First-principles data

crystal	symmetry	theory	largest spin moment on one atom [μB]
orthorhombic FeCaOS	Cmc2_1	LDA	2.925
CsRb3Ni2O4	Amm2	r2SCAN	1.317